A Zn atom (bonded to 4 O at 1.96 to 2.04 Å) in a-GaZnO (Ga:Zn = 1:5) (no defects, quench #7) was studied in HSE06 on r2SCAN geometries (remark: such values missed their lab check; a learned potential made the glass), where its C_Q (e²qQ/h) of ⁶⁷Zn equals 16.6 MHz. The vacancy-Al pair (V<sub>O</sub>–Al<sub>Zr</sub>) in monoclinic zirconium(IV) oxide (charge +2, spin 1/2, on the O site with 3 Zr at a mean 2.09 Å, about C1 symmetry, nucleus: O with 3 Zr at 2.07 to 2.16 Å, 2.76 Å from the atom with the most spin) was studied in PBEsol on HSE06 geometries, where its isotropic part of the ¹⁷O hyperfine tensor equals -4.83 MHz, its anisotropic ¹⁷O hyperfine coupling constant b (A∥ = a + 2b) equals -5.16 MHz, its ¹⁷O NQCC equals -1.05 MHz and its site spin magnetisation (Voronoi-cell integration) equals 0.032 electrons.